{"compound": "WSSe", "space_group": "No. 51", "system": "neutral selenium monovacancy, 24-atom cell, from the pure elements", "method": "rev-vdW-DF2", "remark": "doubtful: it includes the strain energy of another functional's geometry", "formation energy E_f [eV]": 3.0}
{"compound": "Fe3PtNi4", "space_group": "Pmmm", "method": "DFT-r2SCAN", "unit-cell edge length a [angstrom]": 2.589, "b-axis length [angstrom]": 5.093, "c [angstrom]": 7.146}
{"compound": "CrCoCu2O4", "space_group": "No. 12", "system": "vanadium-on-chromium substitution, 1 in 4", "method": "GAM", "remark": "doubtful: it includes the strain energy of another functional's geometry", "substitution energy E_sub [eV]": -0.2}
{"compound": "ordered GaTe0.5S0.5", "space_group": "No. 12", "system": "two-dimensional (2D) nanosheet, 1 layer", "method": "MGGAC", "ionization potential (IP) [eV]": 6.2}
{"compound": "Hf2CN4", "space_group": "P-3m1", "system": "(10-11) surface, 5.7 Å film", "method": "HISS+SOC", "calculated minimum direct band gap [eV]": 4.511}
{"compound": "Cr2Se2ClI", "space_group": "No. 25", "system": "bromine-on-iodine substitution, 1 in 4", "method": "rVV10", "cell spin magnetic moment [μB]": 24, "largest atomic spin magnetic moment [μB]": 2.915}
{"compound": "A15 Nb3Pt", "space_group": "Pm-3n", "system": "Pb substituting for Nb, 16.7% Pb", "method": "DFT-HSE06", "DOS within ~0.4 eV of EF [states/eV per atom]": 0.613}
{"compound": "RhIrLa2P2O2", "space_group": "No. 115", "system": "neutral oxygen monovacancy (site 2 of 2), 32-atom cell", "method": "DFT-PBEsol", "DOS within ~0.4 eV of EF [states/eV per atom]": 0.458}
{"compound": "InZnLa2", "space_group": "No. 123", "system": "(110) surface, 10.6 Å film", "method": "DFT-HSE06", "remark": "doubtful: the cells may differ in a second way, such as a distortion that only some of them made, so their differences needn't come from the stated change", "DOS within ~0.2 eV of EF [states/eV per atom]": 0.644}
{"compound": "Cu2CeSi2", "system": "thin film exposing the (100) face, about 8 Å thick", "method": "DFT-HSE06", "calculated bandgap energy [eV]": 0.0}
{"compound": "Au6Mg", "space_group": "No. 123", "system": "neutral gold monovacancy (8-fold site), 28-atom cell, Mg-rich", "method": "vdW-DF-cx", "remark": "doubtful: it includes the strain energy of another functional's geometry", "formation energy E_f [eV]": 1.0}
{"compound": "MoOBrCl3", "space_group": "No. 1", "method": "rev-vdW-DF2", "remark": "doubtful", "hole eff. mass (directional harmonic avg.) [m_e]": 2.414}
{"compound": "MnGa", "space_group": "R-3m", "system": "Fe substituting for Mn (site 1 of 3), 1 in 13", "method": "DFT-r2SCAN", "DOS within ~0.4 eV of EF [states/eV per atom]": 0.597, "spin polarisation in the vicinity of the Fermi level [%]": -44.94, "cell spin magnetic moment [μB]": 40.82, "largest atomic spin magnetic moment [μB]": 3.481}
{"compound": "Ag2AuSr", "space_group": "No. 160", "method": "DFT-PBEsol", "DOS within ~0.2 eV of EF [states/eV per atom]": 0.336, "mean Fermi speed [10⁵ m/s]": 8.117}
{"compound": "Ga2In2TeSe2S", "space_group": "No. 6", "method": "DFT (LDA)", "V/N [Å3/atom]": 27}
{"compound": "SnRhCoSc", "space_group": "No. 47", "method": "DFT-r2SCAN", "V/N [Å3/atom]": 16}
{"compound": "PdCu2Ag2", "space_group": "No. 38", "method": "SevenNet-0 (machine-learned potential)", "bulk modulus B [GPa]": 121}
{"compound": "TiK2F5", "space_group": "No. 71", "system": "(100) surface, 9.9 Å film", "method": "DFT-r2SCAN", "largest atomic spin magnetic moment [μB]": 0.779}
{"compound": "Co2FeCr", "space_group": "No. 119", "system": "(100) surface, 3.5 Å film", "method": "DFT-HSE06", "DOS within ~0.2 eV of EF [states/eV per atom]": 0.223, "spin polarisation in the vicinity of the Fermi level [%]": 22.82, "largest atomic spin magnetic moment [μB]": 3.751}
{"compound": "HfZrS2Te2", "system": "Sb substituting for Te in a sheet, 25% Sb", "method": "rev-vdW-DF2", "remark": "doubtful", "work function Φ [eV]": 5.5}
{"compound": "Zn6TiSc2", "space_group": "No. 191", "system": "(10-10) surface, 19.2 Å film", "method": "DFT-PBEsol", "magnetic moment [μB/atom]": 0.0}
{"compound": "Ac2PH2Br", "space_group": "No. 164", "system": "tellurium-on-bromine substitution, 1 in 4", "method": "DFT-r2SCAN", "unit-cell edge length a [angstrom]": 4.321, "c [angstrom]": 8.447, "avg. dopant–NN distance (12 neighbors) [angstrom]": 3.376, "volumetric strain based on volume per atom [%]": 0.943}
{"compound": "AlDyO3 perovskite", "system": "(001) surface, 5.2 Å film", "method": "SevenNet-0 (machine-learned potential)", "surface energy [J m-2]": 1.3}
{"compound": "D019 Ir3Mo", "system": "lead-on-molybdenum substitution, 1 in 6", "method": "DFT-r2SCAN", "substitution energy E_sub [eV]": 3.0}